Calculated properties

Fr2S3 in Cmc21 by DFT (PBEsol) -> B_0 12 GPa
Pb2Se3 in R-3m by vdW-DF-cx -> N(E) within ~0.2 eV of E_F 0.577 states/eV per atom